When the (100) face of Cu-Ga-Al compound CuGaAl (space group #129) (film thickness 22.4 Å) is calculated with r2SCAN, the surface energy is 1.29 J/m².